Computed values

compound  case  method  remark  core-level Cu 2p3/2 binding energy (from the Fermi level, calibrated to one measured line) [eV]  core-level Cu 2p3/2 binding-energy shift (relative to the substrate's own line) [eV]
bare (111)-oriented copper surface  surface Cu atom (bonded to 9 Cu, and to C of the adsorbate; 0.1 Å above the adsorbate-free surface's top heavy atom; Cu-Cu 2.50 to 2.59 Å, Cu-adsorbate C 2.40 Å; one of 2 alike) beside reacted Cr(CO)6 (split into C5CrO5 (on Cu) and CO (on Cu)), coverage = 1.14/nm2  PBEsol ΔSCF on r²SCAN+rVV10 geometries  its lab check passed, but had no case like this; other products may be lower  932.66  -0.15